SevenNet-l3i5 (machine-learned potential) run on ZnTiN2 (zinc titanium nitride) (I-42d, tetragonal), neutral F interstitial defect (F_i), 40-atom supercell, referenced to the pure elements finished: E_f = -1.3 eV
HSE06 hybrid DFT run on (001) Ta2WMo8 surface (C2/m, monoclinic), thickness t = 6.8 Å finished: calculated energy band gap = 0.0 eV